First-principles data

With r2SCAN+rVV10, we obtain for the reaction P-O + NH3 → P-NH2 + H-O of one molecule with one P-O bond in BPSG with an atomic ratio B:P:Si = 3:2:14 (modeled as Si28B6P4O75) (at one 1.56 Å bond picked for a low transition state, with the attacked P bonded to 4 O, and the leaving O to 1 B and 1 P at an angle of 110° to the bond, before the molecule comes) (remark: the glass is a bond-switching model) a Bader charge on P at the site of attack of 3.74 e and an AIM charge on the departing oxygen atom of -1.58 e.